Crystal; Case; Theory; Remark; Highest occupied state relative to that of the ferroelectric Pca2_1 phase (anion alignment) [eV]; ΔE_CBM vs polar Pca21 phase (anion alignment) [eV]
antipolar orthorhombic (Pbca) HfO2 with La on 3.12% of the cation sites and V on 3.12% of the cation sites; stress-free, one quasi-random Hf30LaVO64 cell; HSE06 on r²SCAN+rVV10 geometries; not checked against measurements; -0.10; -0.12
monoclinic (P21/c) HfO₂ with S on 6.25% of the anion sites; stress-free, Hf32O60S4 cell; HSE06 on r²SCAN+rVV10 geometries; not checked against measurements; 0.16; -0.07